- GaAlNAs in Pmn21, (100) surface, 5.2 Å film: mBEEF E_vac − E_VBM 5.41 eV
- (11-20) rhombohedral AcCuF6 surface in R-3m, #166, d_slab = 7.1 Å: r²SCAN E_vac − E_VBM 9.39 eV
- (110) orthorhombic magnesium orthogermanate surface in Pbam, #55, d_slab = 8.9 Å: LAK E_vac − E_VBM 5.25 eV
- tetragonal BaO2 in I4/mmm, (100) surface, 15.1 Å film: TASK E_vac − E_VBM 3.20 eV
- monoclinic ordered Sn0.5Ge0.5S0.5Te0.5 in Pm, #6, sheet, thickness 1 layer: r2SCAN+rVV10 (remark: doubtful) E_vac − E_VBM 4.82 eV
- monoclinic ordered Hf0.5Zr0.5SSe in P21/m, #11, sheet, 4 layers thick: rVV10 E_vac − E_VBM 5.99 eV
- MgCd2SSe2 in Cmc21, (010) surface, 10.9 Å film: HISS E_vac − E_VBM 6.84 eV
- CsH2N, (110) film, ~10 Å thick, indexed on the ordered crystal's axes: r²SCAN E_vac − E_VBM 2.88 eV
- As2BaNiTi, (100) film, film thickness ~12 Å: HSE (remark: doubtful) E_vac − E_VBM 3.80 eV
- (100) monoclinic Rb2Se4Sn2Sr surface in C2/m, #12, d_slab = 7.9 Å: GGA-PBEsol E_vac − E_VBM 4.67 eV
- GaHgITe, sheet: DFT-LDA (remark: doubtful) E_vac − E_VBM 5.69 eV
- (100) tetragonal Cl4Cs2F2Mn surface in I4/mmm, #139, d_slab = 6.9 Å: HSE E_vac − E_VBM 7.59 eV
- trigonal I7Nb3Te in P3m1, #156, sheet, 3 layers thick: HSE12s (remark: doubtful) E_vac − E_VBM 3.98 eV
- NaIn2I3 in Immm, (001) surface, 7.2 Å film: GGA-PBEsol E_vac − E_VBM 5.00 eV
- trigonal cadmium iodide in P-3m1, #164, sheet, thickness 1 layer: HSE06+D3 E_vac − E_VBM 7.01 eV
- (001) monoclinic Ag2Ba2S2Se surface in C2/m, #12, d_slab = 11.9 Å: GGA-PBEsol E_vac − E_VBM 4.30 eV
- ZrSe2Cl2 in C2/m, sheet, 1 layer: r2SCAN+D3(BJ) E_vac − E_VBM 6.17 eV
- (110) tetragonal O4VW surface in I41md, #109, d_slab = 9.4 Å: HSE E_vac − E_VBM 5.81 eV
- (001) tetragonal gallium phosphide surface in P42/mnm, #136, d_slab = 7.7 Å: r²SCAN E_vac − E_VBM 5.75 eV; vs experiment: GaP (F-43m): ionisation energy 5.86 eV
- monoclinic Hf2S4Te2Zr in C2/m, #12, sheet, 2 layers thick: r2SCAN+D3(BJ) E_vac − E_VBM 5.23 eV
- monoclinic AuPS2 in Pm, #6, sheet, 2 layers thick: r2SCAN+D3(BJ) (remark: doubtful) E_vac − E_VBM 4.86 eV
- (11-20) trigonal AsGa2In2N3 surface in P3m1, #156, d_slab = 3.5 Å: HSE E_vac − E_VBM 5.98 eV
- MgPbSe2 in R3m, (11-20) surface, 6.0 Å film: r²SCAN E_vac − E_VBM 5.22 eV
- In5P3As2 in C2, (100) surface, 14.1 Å film: optB88-vdW E_vac − E_VBM 4.51 eV